compound	space group	functional	result	measured
NbFePt6	P4/mmm	DFT-r2SCAN	ρλ along the worst axis 28.4 ×10⁻¹⁶ Ω m²	-
ScPd2Si	Pnma	DFT-r2SCAN	mean Bader basin volume V_Bader of Sc 11.0 Å^3; mean Bader basin volume V_Bader of Pd 19.7 Å^3; mean Bader basin volume V_Bader of Si 13.6 Å^3	-
Tl3AcAs2O6	P-3m1	r²SCAN shifted to the HSE06 gap with spin–orbit coupling	ordinary index no at 589 nm (E ⊥ c) 2.25; n (E ∥ c, λ = 589 nm) 2.35	-
K3Cu2NpCl9	C2/m	r²SCAN+rVV10	total magnetic moment per atom 0.00 Bohr magnetons per atom	-
Fe3Al2Si3O12	Cc	r²SCAN+U	B0 180 GPa	Fe3Al2Si3O12 (almandine garnet, Ia-3d): bulk modulus 176.3 GPa (adiabatic)
Ti3Co2Ir	P-3m1	DFT-r2SCAN	magnitude of the Co spin magnetic moment with spin-orbit coupling 1.55 μB; total spin magnetization with SOC 2.69 μB per formula unit	-
SrBiGaO4	Cmcm	r²SCAN shifted to the HSE06 gap	RI at 589 nm (along a) 2.02; refractive index at 589 nm for light polarized along b 2.10; n (E ∥ c, λ = 589 nm) 2.20	-
C12H12BrNO5	P2_1	r²SCAN+rVV10	per-atom electron population of the occupied N(2p) states 1.9; VBM-referenced center of mass of the occupied N 2p partial DOS -7.62 eV; per-atom electron population of the occupied Br(4p) states 5.0; VBM-referenced center of mass of the occupied Br 4p partial DOS -2.06 eV	-
ZrPdIn5	P4/mmm	DFT-r2SCAN	reflectivity at 450 nm 57 %; reflectivity at 550 nm 58 %; reflectivity at 633 nm 57 %; reflectivity at 650 nm 58 %	-
LaMgTl	P-62m	DFT-r2SCAN	per-atom electron population of the occupied Tl(6p) states 2.9; DOS-weighted average of E − EF over occupied Tl 6p states -1.65 eV	-
TiTaMnFe	P4mm	DFT-r2SCAN	electric field gradient Vzz at Ti -0.33 ×10²¹ V/m²; Ti quadrupolar asymmetry parameter ηQ 0.00; abs(CQ) for Ti 1.99 MHz; highest-frequency Ti NQR line 0.427 MHz; electric field gradient Vzz at Ta 2.93 ×10²¹ V/m²; Ta quadrupolar asymmetry parameter ηQ 0.00	-
Bi6SnSe10	R-3m	r²SCAN+rVV10	volume per atom 28.8 A^3/atom	-
Li2ZrN2 (lithium zirconium nitride)	P-3m1	DFT-r2SCAN	shear modulus μ 122 GPa; Young's modulus 285 GPa; Poisson ratio 0.17; ρ 4.37 g/cc; inverse volume compressibility 138 GPa; universal anisotropy 0.40	-
Cs4CaSn3Br12	Im-3m	DFT-HSE06	computed band gap Eg 1.93 eV	-
Chevrel LiMo6Se8	-	DFT-r2SCAN	imaginary part of the interband dielectric function at 0.5 eV 25; imaginary part of the interband dielectric function at 0.75 eV 9.5; imaginary part of the interband dielectric function at 1 eV 5.5; imaginary part of the interband dielectric function at 1.25 eV 4.8; imaginary part of the interband dielectric function at 1.5 eV 3.0; imaginary part of the interband dielectric function at 2 eV 9.5	-
anti-CdI2-type silver subfluoride	-	DFT-r2SCAN	imaginary part of the interband dielectric function at 0.5 eV 0.00; imaginary part of the interband dielectric function at 0.75 eV 0.00; imaginary part of the interband dielectric function at 1 eV 0.00; imaginary part of the interband dielectric function at 1.25 eV 0.00; imaginary part of the interband dielectric function at 1.5 eV 0.00; imaginary part of the interband dielectric function at 2 eV 0.00	-